DFT results

anatase-type TiO$_{2}$ containing 1 interstitial H and 1 Ti-site Dy for every 8 formula units (lowest arrangement found, stress-free, space group P1) was studied in r2SCAN+rVV10 (remark: not checked against measurements), where its smallest unit cell dimension equals 3.768 Å, its second-longest lattice constant equals 3.801 Å, its length of the longest cell axis equals 10.090 Å, its formula-unit volume equals 36.12 Å^3 and its greatest distance of any atom from its ideal site equals 0.80 Å.

Within r2SCAN+rVV10, the band of the N-H stretch of NH bonded to Hf and Si (one mode per cell) at the reacting site after the step N-H* + HfCl4 → N-HfCl3* + HCl on SiO$_{2}$(101) (α-cristobalite, 4.9 NH$_{2}$/nm²) (1.6 nm² cell) (remark: not checked against measurements; one of several forms of this termination; the product may have lower forms) is found to have an out-of-plane IR intensity per cell of 0.5 km/mol.

polar orthorhombic (Pca21) HfO2 with Zr on 50% of the cation sites, with the dopants filling adjacent cation planes in turn, normal to the polar phase's c axis (stress-free, Hf16Zr16O64 cell, single domain, axis 1 the long one and 3 along the polarization as counted from fluorite) was studied in r2SCAN+rVV10 (remark: not checked against measurements), where its d$_{33}$ equals -2.3 pm/V, its d$_{31}$ equals -2.4 pm/V, its d$_{32}$ equals -2.4 pm/V, its d$_{15}$ equals -2.5 pm/V, its d$_{24}$ equals 7.4 pm/V and its effective d33,f of a film clamped by its substrate, along c equals -3.86 pm/V.

MoO2Cl2 adsorbed on a full inhibitor layer of trimethoxy(propyl)silane (bound by Si(nPr)(OMe)3 + H* → SiC5H13O2* + CH4O; 1.6 per nm²), less one molecule per cell, on OH-terminated amorphous Ta$_{2}$O$_{5}$ (4.7 OH nm⁻²) (1.27 nm² cell) was studied in transition-state theory on rev-vdW-DF2//r2SCAN+rVV10 (remark: not checked against measurements; one patch of a glass that a learned potential made; the slab has a lower form; with estimated vibrations), where its molecular desorption activation energy from the local Arrhenius slope at 400 °C equals 0.96 eV, its log10 of the molecular desorption rate constant in s⁻¹ at 250 °C equals 8.6, its log10 of the molecular desorption rate constant in s⁻¹ at 400 °C equals 10.6 and its log10 of the molecular desorption rate constant in s⁻¹ at 550 °C equals 11.9.

gaseous ZrF(NMe2)2 (name: bis(dimethylamido)fluorozirconium) was studied in binary-encounter-Bethe (BEB) theory on Hartree-Fock orbitals with an ωB97M-V threshold (remark: not checked against measurements; Hartree-Fock's electronic state may differ from DFT's), where its total ionization cross section at an incident electron energy of 8 eV equals 0.540 Å², its total ionization cross section at an incident electron energy of 10 eV equals 1.12 Å², its total ionization cross section at an incident electron energy of 12 eV equals 2.01 Å², its total ionization cross section at an incident electron energy of 15 eV equals 3.60 Å², its total ionization cross section at an incident electron energy of 20 eV equals 7.55 Å² and its total ionization cross section at an incident electron energy of 30 eV equals 13.8 Å².

Within PBE0-D3(BJ)//ωB97X-D3(BJ), the gas-phase dissociative electron attachment e⁻ + RuCpMe → RuCp⁻ + CH3 (remark: not checked against measurements; a ground state's spin is unsure) is found to have an E$_{th}$ (thermochemical, 0 K) of 2.32 eV.

Within transition-state theory on HSE06-D3(BJ)//r2SCAN+rVV10, the reaction MoOF4 → MoOF3* + F* on OH-terminated amorphous HfO$_{2}$ (6.7 OH nm⁻²) (1.19 nm² cell, gas at 10 Pa) (remark: r2SCAN+rVV10 missed its lab check on sticking probabilities; a higher saddle may lie on the way; includes a rearrangement of the surface; one patch of a glass that a learned potential made; other bonds change too; the adsorbed molecule has a nearly broken bond; the product can fall back, so it assumes a further step that takes 1 s) is found to have a log10 of net reaction events per site per second at 150 °C, disregarding competing reactions of -3.1, a log10 of net reaction events per site per second at 250 °C, disregarding competing reactions of -2.6, a log10 of net reaction events per site per second at 350 °C, disregarding competing reactions of -2.3 and a log10 of net reaction events per site per second at 450 °C, disregarding competing reactions of -2.1.

wurtzite AlN containing 8.33 at.% gadolinium relative to total cations ((0001) film at +2% biaxial strain, one quasi-random Al44Gd4N48 cell) was studied in PBEsol (remark: not checked against measurements), where its low-frequency dielectric constant for E ⊥ c, clamped cell equals 9.46 and its static relative permittivity ε$_{r}$ along c at constant strain equals 11.64.

Within transition-state theory on r2SCAN+rVV10, the reaction SiH3* + H* → SiH2* + H2(g) (elimination from an adsorbed fragment; the group's H leaves with the other site's H, and its Si atom bonds to that site) at two neighbouring top atoms (Si-SiH3 and Si-H) on otherwise H-capped (0001) surface of the 4H polytype of SiC (0.98 nm² cell) (remark: not checked against measurements) is found to have a log₁₀(k/s⁻¹) for barrier crossing at 1100 °C of 1.7, a log₁₀(k/s⁻¹) for barrier crossing at 1350 °C of 3.4 and a log₁₀(k/s⁻¹) for barrier crossing at 1600 °C of 4.7.

Within scalar-relativistic ωB97M-V, an isolated pair of neutral Ti and Ba atoms (lowest electronic state found, classical scattering by the repulsive part of the potential, by centre-of-mass energy) (remark: not checked against measurements) is found to have a diffusion cross section at 100 eV of 4.75 Å², a diffusion cross section at 300 eV of 2.90 Å², a diffusion cross section at 1000 eV of 1.49 Å² and a diffusion cross section at 3000 eV of 0.766 Å².

Within transition-state theory on rev-vdW-DF2//r2SCAN+rVV10, aniline adsorbed on Si(100)-(2×1) surface with one OH and one H per dimer and all OH groups aligned on one side of the row (1.18 nm² cell, gas at 10 Pa) (remark: not checked against measurements) is found to have a log₁₀ of the equilibrium fractional surface coverage of the undissociated molecule at 250 °C, reactions excluded of -7.1.

A vacancy of Ge next to interstitial H in rutile GeO2 (P42/mnm) (in its lowest form at each charge) was studied in HSE06 (remark: the supercell may bias an open shell's anisotropy; not checked against measurements), where its dΔE_f/dε for (001) in-plane biaxial strain (positive in tension), q = -2, ε$_{F}$ = 0 at the VBM equals -205 meV/%, its strain derivative of the defect formation energy for uniaxial stress along [100] (tensile strain positive), charge state -2, E$_{F}$ at the VBM, minimum over defect orientations equals -59 meV/% and its strain coefficient of the formation energy (tension positive) for uniaxial loading along [100] with free lateral relaxation, most positive over orientations, charge -2, Fermi level at E$_{V}$ equals -54 meV/%.

Within PBEsol on r2SCAN geometries, Ru_i in a-SiCN:H ([H] = 39 at.%) (Fermi level at mid-gap) (remark: not checked against measurements; the glass is a bond-switching model) is found to have a ground-state charge state of 0.00 e.

A regular C-C bond (charge +2; 1.2 Å into the 4H-SiC from the interface at the Si face (0001) of 4H-SiC; nearest its centre are C at 0.8 Å, C at 0.8 Å and C at 2.0 Å) in a stack of SiO2 on the polar faces of 4H-SiC (model 4) was studied in PBEsol on HSE06 geometries (remark: atoms' shifts narrowly missed their lab check; one small model of the interface; a bond of the stack has broken), where its initial-state ΔBE(C 1s) due to the defect (single atom, lower ΔBE of 2 site types 0.8 Å from defect center) equals 1.53 eV, its defect-induced C 1s BE shift without final-state effects (one atom 0.8 Å from the defect center, higher signed value of the 2 site types there) equals 2.30 eV, its defect-induced ΔE$_{B}$(C 1s) (initial state, averaged over 2 atoms 2.0 Å from the defect center) equals 1.33 eV, its defect-induced initial-state Si 2p core-level shift for one atom 2.3 Å from the defect center equals 1.14 eV, its defect-induced initial-state Si 2p core-level shift for one atom 2.4 Å from the defect center equals 1.61 eV and its defect-induced initial-state Si 2p core-level shift for one atom 2.5 Å from the defect center equals 0.98 eV.

Within RPBE//r2SCAN+rVV10, the removal of one surface atom as Ru(g) on H/RuAl(110) with 1.0 H atoms nm⁻² adsorbed on the originally clean surface (1.00 nm² cell) (remark: not checked against measurements; an upper bound; r2SCAN+rVV10's magnetism here may be an artefact) is found to have a lowest-energy removal cost among the sites examined, any ligands taken off the surface of 6.57 eV.

the gas-phase reaction Mo(OMe)5 → MoH(OMe)4 + HCHO was studied in ωB97M(2)//PBE0-D3(BJ) (remark: not checked against measurements), where its heat of reaction at 298 K (ΔH, negative if exothermic) equals 198.7 kJ mol⁻¹.

Within rev-vdW-DF2, SiH$_{3}$(a) → SiH$_{2}$(a) + H(a) on the Ni(111) facet is found to have a stretched Si-H bond length in the TS geometry (bond breaking) of 1.99 Å, a ν$_{imag}$ of the transition state (magnitude, slab frozen) of 451 cm^-1 and a q$_{Bader}$(ads) at the TS of 0.31 e.

A Zn-on-Al substitution in zinc-blende AlAs (charge -1, no free-carrier scattering) was studied in PBEsol (partly with r2SCAN force constants) + T-matrix and Boltzmann transport (remark: the same calculation in r2SCAN missed its lab check on dopants that give free carriers; the defect's scattering is probably a little low), where its lattice thermal conductivity κ$_{L}$ (300 K, 1e17 defects/cm³) equals 70.5 W/m·K, its κ$_{L}$ at room temperature with 1 × 10¹⁸ defects/cm³ equals 69.8 W/m·K, its 300 K lattice thermal conductivity at a defect density of 1E19 cm-3 equals 64.0 W/m·K, its lattice thermal conductivity κ$_{L}$ (300 K, 1e20 defects/cm³) equals 42.4 W/m·K and its lattice part of the thermal conductivity at room temperature with 1 × 10²¹ defects per cm³ equals 18.8 W/m·K.

Within HSE06, a water molecule taken up intact or as two OH groups by a loosely packed amorphous InGaZnO$_{4}$ network of density 5.53 g/cm³ (at a site beside a void where it rests at charge 0 as two hydroxyls, with O bonded to Zn at 1.96 Å, In at 2.22 Å, and O bonded to In at 2.23 Å, In at 2.23 Å, In at 2.57 Å, Fermi level at the conduction band minimum, against water vapour) (remark: a learned potential made the glass; not checked against measurements, and a related check on crystals missed; without dispersion; one site in one model; includes a lasting rearrangement of the glass) is found to have an E$_{form}$, charge state 0 of -1.18 eV.

Within TASK, V_O with added N near the a-Al$_{2}$O$_{3}$/a-InGaZn$_{4}$O$_{7}$ interface (0.2 Å into the amorphous Al2O3 from interface 1) (remark: one site in one model; one charge is only metastable; the glass itself may hold the carrier; includes a wider rearrangement of the stack; the same calculation in HSE06 missed its lab check) is found to have a (+3/+2) charge transition level above the VBM of amorphous InGaZn$_{4}$O$_{7}$ of -0.13 eV.

Within rev-vdW-DF2, the H-elimination step cyclo[CH$_{2}$CH$_{2}$CH$_{2}$CH$_{2}$CH$_{2}$]* → cyclo[CH$_{2}$CH$_{2}$CH$_{2}$CH$_{2}$CH]* + H* on an W(110) slab (remark: this method missed its lab check) is found to have a barrier height from the adsorbed reactant to the transition state of 0.57 eV and a transition-state energy relative to the gas-phase reactant of -0.01 eV.

Within CCSD(T)//ωB97X-D3(BJ), the gas-phase dissociative electron attachment e⁻ + AlBr3(OMe2) → AlBr3⁻ + Me2O (remark: not checked against measurements) is found to have an E$_{th}$ (thermochemical, 0 K) of -0.14 eV.

Within CCSD(T)//ωB97X-D3(BJ), the gas-phase dissociation ZnMe(nBu) → ZnMe + nBu (remark: not checked against measurements) is found to have a BDE at 0 K of 3.09 eV.

Within r²SCAN, MoSi$_{2}$ (C11b), (112)[1-10] symmetric tilt GB, Ru on Si site (substituting for Si 2.8 Å from the boundary plane, one solute atom per 0.82 nm²) (remark: not checked against measurements) is found to have an E$_{seg}$ relative to a substitutional site in bulk MoSi$_{2}$ (negative if bound) of -1.19 eV.